Crystal, System, Theory, Remark, Result
"anatase TiO2(001) fluorinated with 4.7 terminal F nm⁻², plus 6.2 HF nm⁻² adsorbed", simulation cell with a 1.28 nm² cross-section parallel to the surface, r2SCAN+rVV10, "a rebuilt layer, which a real surface needn't reach", "average Bader charge, before surface modification, on surface Ti atoms that receive 2 added F 2.34 e; q_Ti from Bader analysis, averaged over surface Ti with 2 bonded added F, after modification 2.44 e; initial mean bond distance to back-bonded O neighbours, intact bonds, for surface Ti that takes up 2 added F 1.936 Å; mean bond distance from surface Ti carrying 2 added F to its back-bonded O neighbours, intact bonds, after modification 1.934 Å"
H-terminated Ge(111) (one H per top Ge atom) with 3.2 H per nm² additionally adsorbed, simulation cell with a 1.25 nm² cross-section parallel to the surface, r2SCAN+rVV10, "a rebuilt layer, which a real surface needn't reach", "average Bader charge, before surface modification, on surface Ge atoms that receive 1 added H 0.00 e; q_Ge from Bader analysis, averaged over surface Ge with 1 bonded added H, after modification 0.29 e; mean Ge–Ge back-bond length before modification, for back bonds that stay intact, surface Ge bonded to 1 of the added H 2.438 Å; mean bond distance from surface Ge carrying 1 added H to its back-bonded Ge neighbors, intact bonds, after modification 2.421 Å"
"Br-substituted β-Si3N4(10-10) (3.0 N nm⁻² removed from the bare surface, 3 Br added per N removed)", simulation cell with a 1.32 nm² cross-section parallel to the surface, r2SCAN+rVV10, "a rebuilt layer, which a real surface needn't reach; this coverage is unstable against its neighbours, or a lower structure was missed", "average Bader charge, before surface modification, on surface Si atoms that receive 1 added Br 3.12 e; q_Si from Bader analysis, averaged over surface Si with 1 bonded added Br, after modification 3.08 e; initial mean bond distance to back-bonded N neighbours, intact bonds, for surface Si that takes up 1 added Br 1.645 Å; mean bond distance from surface Si carrying 1 added Br to its back-bonded N neighbours, intact bonds, after modification 1.766 Å"
initially unpassivated gold (100) surface with iodine adsorbed to an areal density of 11.9 atoms/nm², simulation cell with a 1.34 nm² cross-section parallel to the surface, r2SCAN+rVV10, "a lower structure may exist; a rebuilt layer, which a real surface needn't reach", "mean Bader charge on the unmodified surface, lifted Au bonded to 4 added I -0.05 e; mean Bader charge on the modified surface, lifted Au bonded to 4 added I 0.15 e"